Mg substitution for Ti at the (011) TB of C54 TiSi2, substituting on the most open Ti site, one solute atom per 1.13 nm², with a the shortest axis and c the longest by r2SCAN (remark: not checked against measurements) => ΔE_seg from a substitutional site in bulk TiSi2 (negative = attractive) -0.70 eV